* Ag2SrSe2 (P-3m1): r2SCAN+rVV10 one-dimensional rms displacement of Ag atoms at 0 K 0.052 Å, one-dimensional rms displacement of Sr atoms at 0 K 0.044 Å, one-dimensional rms displacement of Se atoms at 0 K 0.044 Å
* monoclinic silicon arsenide: r2SCAN+rVV10 one-dimensional rms displacement of Si atoms at 0 K 0.049 Å, one-dimensional rms displacement of As atoms at 0 K 0.043 Å
* elpasolite CuKCs2F6: DFT (r2SCAN) one-dimensional rms displacement of Cs atoms at 0 K 0.046 Å, one-dimensional rms displacement of K atoms at 0 K 0.055 Å, one-dimensional rms displacement of Cu atoms at 0 K 0.040 Å, one-dimensional rms displacement of F atoms at 0 K 0.070 Å
* CuSnN2H12O6 (P-1): r2SCAN+rVV10 one-dimensional rms displacement of N atoms at 0 K 0.071 Å, one-dimensional rms displacement of H atoms at 0 K 0.140 Å, one-dimensional rms displacement of Cu atoms at 0 K 0.048 Å, one-dimensional rms displacement of Sn atoms at 0 K 0.036 Å, one-dimensional rms displacement of O atoms at 0 K 0.065 Å